Calculated properties

Formula  Theory  Remark  Γex per path for adatom exchange with a surface atom at 25 °C [s⁻¹]  Γex per path for adatom exchange with a surface atom at 100 °C [s⁻¹]  Γex per path for adatom exchange with a surface atom at 250 °C [s⁻¹]  Γex per path for adatom exchange with a surface atom at 400 °C [s⁻¹]
isolated Rh adatom on W(211)  transition-state theory on r²SCAN+rVV10 with PBEsol's prefactor  this method missed its lab check on barriers; the program warned about an electronic state; the slab's magnetism may be an artefact; the prefactor is assumed, and may be tenfold off  7.6e-23  6.3e-16  4.8e-08  0.0011